Simulation summary

With PBEsol, we obtain for the (0 0 1) facet of F4 Fr5 H1 (space group No. 87) (thickness t = 9.2 Å) a conduction band minimum below the vacuum level of 0.77 eV.
Calculations on a neutral Al-on-Ga antisite defect (Al$_{\mathrm{Ga}}$) (site 4 of 5) in Al3 As3 Ga5 P5 (space group No. 1) (32-atom supercell) with r2SCAN yield a mean radial displacement of the defect's first coordination shell (positive outward) of 0.007 angstrom and a largest atomic shift in the host crystal of 0.018 angstrom.
With r2SCAN+D3(BJ)-ATM, we obtain for a neutral Ga vacancy (3-fold site) in Zr2Cu2Ga3 (space group P21/m) (28-atom cell, from the pure elements) an E$_{f}$ of 2.38 eV.
With rVV10, we obtain for W substituting for Mo (next to 6 S) in MoVS3Te (space group P-6m2) (1 in 6) an energy of substitution of 0.19 eV.
Calculations on Bi1 In2 Te1 (space group No. 63) with PET-OMat-S (machine-learned potential) yield a heat of formation of -0.12 eV atom⁻¹.
With SevenNet-l3i5 (machine-learned potential), we obtain for La1 Pd5 Pt1 Sc1 Si1 (space group No. 8) a Hill shear modulus of 26.49 GPa, a VRH-averaged elastic modulus E of 74.50 GPa, a maximum phonon frequency at Γ (simulation cell) of 396.4 1/cm, a ν (Hill average) of 0.406, an isotropic aggregate V$_{P}$ of 4.162 km/s and a transverse acoustic velocity v$_{T}$ in polycrystalline form of 1.656 km/s.
Calculations on Al6 Au3 Co1 (space group No. 156) with r2SCAN yield a density of electronic states g(E) within roughly 0.4 eV on either side of the Fermi level of 0.221 states/eV per atom.
Calculations on the (1 1 0) facet of Heusler TiFe$_{2}$Ga (thickness t = 6.1 Å) with r2SCAN yield a net spin moment of 0.86 Bohr magnetons per atom.